{"formula": "bare Ru(0001) versus amorphous SiO2 with 4.1 OH per nm²", "case": "initial uptake of (benzene)(1,3-cyclohexadiene)ruthenium after the inhibitor (dimethylamino)trimethylsilane (100 Pa; a layer with a one-molecule gap in each cell wherever it stays), precursor at 10 Pa", "xc": "transition-state theory on r2SCAN+rVV10 (no better than guessing on published processes)", "remark": "this method missed its lab check on sticking probabilities; first steps on ideal surfaces, not a film's selectivity; one patch of a glass that a learned potential made; the limits are for a further step that takes 1 s or no time; the slab has a lower form; this approach missed its lab check on selectivity; uptake on Ru(0001) may be too high; uptake on SiO2 is rough", "lower bound on the base-10 logarithm of the uptake rate on Ru(0001) relative to SiO2 at 150 °C": 14.1, "lower bound on the base-10 logarithm of the uptake rate on Ru(0001) relative to SiO2 at 250 °C": 12.5, "upper estimate of log10 of the uptake rate on Ru(0001) relative to SiO2 at 150 °C": 19.7, "upper estimate of log10 of the uptake rate on Ru(0001) relative to SiO2 at 250 °C": 19.6}